a shorted capacitor of polar (Pca21) Hf0.5Zr0.5O2 (001) between N-ended TiN(111) electrodes, 8 cation planes thick, ordered alloy, rock-salt TiN strained to fit the film, abrupt single-domain model, polarization counted from cubic fluorite, with 1/2 O added and 1/2 H added for each outermost cation at its top interface, polarized toward the top interface; r2SCAN+rVV10 (remark: the same calculation in HSE06 missed its lab check; an electrode reconstructed); electron barrier (interface that the polarization points away from): 2.13 eV; electron barrier (interface that the polarization points toward): 2.37 eV; hole barrier (interface that the polarization points away from): 2.48 eV; hole barrier (interface that the polarization points toward): 2.24 eV
short-circuited TaN(111)/Hf$_{0.5}$Zr$_{0.5}$O$_{2}$(001)/TaN(111) capacitor with a polar Pca2_1 film and Ta-terminated electrodes, cation-ordered alloy, 8 cation planes thick, rocksalt TaN coherently strained to the film, sharp interfaces, no domain walls, P with respect to cubic fluorite, oxygen excess of 1/2 per outermost cation at the upper interface, P toward that interface; HSE06 band edges on the r2SCAN+rVV10 line-up (remark: this method missed its lab check; an electrode reconstructed); electron barrier (interface that the polarization points away from): 1.44 eV; electron barrier (interface that the polarization points toward): 1.52 eV; hole barrier (interface that the polarization points away from): 4.34 eV; hole barrier (interface that the polarization points toward): 4.27 eV